Simulation summary

At the transition-state theory on optB88-vdW//r2SCAN+rVV10 level, the reaction HfCp(NMe2)3 → Hf(C5H5)(NMe2)2* + NMe2* (HfCp(NMe2)3 = (cyclopentadienyl)tris(dimethylamido)hafnium) at a full inhibitor layer of (dimethylamino)dimethyl(octyl)silane (bound by SiMe2(nOct)(NMe2) → SiC11H26N* + CH3*; 1.3 per nm²) on clean W(110) (1.48 nm² cell, gas at 10 Pa) (remark: not checked against measurements; an unconfirmed saddle; the inhibitors move aside, over an unknown barrier; with estimated vibrations) shows a log10 of the rate constant from the adsorbed state in s⁻¹ at 250 °C of -8.9.
According to r2SCAN+rVV10, the reaction Ru(tmm)(CO)3 → Ru(tmm)(CO)2* + CO* (Ru(tmm)(CO)3 = tricarbonyl(trimethylenemethane)ruthenium) at a full inhibitor layer of butanethiol (bound by BuSH → C4H9S* + ½ H2; 5.9 per nm²), less one molecule per cell, on clean Cu(100) (1.01 nm² cell) (remark: not checked against measurements; the reference layer relaxed to a lower form) has an E_TS relative to the separated reactants of 1.45 eV, an E_a from the adsorbed state of 1.89 eV and an E_TS(inhibited) − E_TS(uninhibited), each at its best site of 2.69 eV.
At the optB88-vdW//r2SCAN+rVV10 level, the reaction RuCpEt(CO)2 → Ru(C5H5)Et(CO)* + CO (RuCpEt(CO)2 = dicarbonyl(cyclopentadienyl)(ethyl)ruthenium) at a full inhibitor layer of acetic acid (bound by AcOH + OH* → C2H3O2* + H2O; 3.4 per nm²), less one molecule per cell, on amorphous SiO2 with 4.1 OH per nm² (1.45 nm² cell) (remark: not checked against measurements; one patch of a glass that a learned potential made; the slab has a lower form) shows a reaction energy with the products still adsorbed, referenced to the separated reactants of 1.07 eV.
At the r2SCAN+rVV10 level, H2 adsorbed on AlN(0001), with NH2 on three in four of the top Al atoms and NH3 on the rest, carrying the product of Ru(PhEt)(Et-chd) → Ru(PhEt)* + Et-chd (1.00 nm² cell) (remark: includes a rearrangement of the surface; the polar slab has an unscreened field; the precursor's own reaction is doubtful) shows a nearest-neighbor distance from the molecule's H to surface C of 2.94 angstrom and a net charge of the adsorbed molecule by Bader charge analysis of -0.01 e.